Computed values

At the SevenNet-l3i5 (machine-learned potential) level, SnTaNbO6 (Cm, no. 8) (-0.5% (001) biaxial strain) (remark: without LO-TO splitting) shows an ω_max(Γ) of 798 1/cm.

According to MACE-MPA-0 (machine-learned potential), Mg2ZnCu2O5 (Imm2, no. 44) has a bulk modulus K of 115 GPa.

According to r2SCAN, CSn3 (P3m1, no. 156) has a density of states within about 0.4 eV of the Fermi energy of 0.321 states/eV per atom.

At the r2SCAN level, In4AlAs3Sb2 (R3m) (+0.75% biaxial strain in the (0001) plane) shows a cell volume per atom of 30.3 Å³/atom.

At the LDA level, Zn6HgSe3Te4 (R3m, no. 160) shows a calculated E_gap of 0.00 eV.

According to SOGGA11, LaSi3Ge2 (Imm2, no. 44) has an E_form of -0.28 eV per atom.

At the HSE06 level, ordered Ge0.5Si5.5C (R3m, no. 160) shows a density of states within about 0.4 eV of the Fermi energy of 0.036 states/eV per atom.

According to Stillinger-Weber (force field), CdHgZn5Te7 (R3m, no. 160) has a lowest optical-branch frequency at the BZ center (negative for an imaginary mode) of 20.19 1/cm.